Computed values

formula, symmetry, method, L* value, CIE a*, CIELAB yellow-blue coordinate b*, chroma C*
SrCaCu4Al2, P-6m2, r2SCAN, 83, -1, 4, 4